DFT results

When the (11-20) surface of Cs5CuBi2 (space group R-3m) (6.4 Å film) is calculated with MACE-MPA-0 (machine-learned potential), the E_surf is 0.08 J/m2.
When the (10-11) surface of Y4Ir2Pd (space group R-3m) (12.3 Å film) is calculated with HSE (remark: doubtful: it includes the strain energy of another functional's geometry), the E_surf is 1.39 J/m2.